{"compound": "Sb substituting for Si at the (211) twin boundary in C11b MoSi2", "system": "substituting on the most compressed Si site, one solute atom per 0.85 nm²", "method": "r2SCAN meta-GGA", "remark": "not checked against measurements", "segregation energy from a substitutional site in bulk MoSi2 (negative if bound) [eV]": 0.73}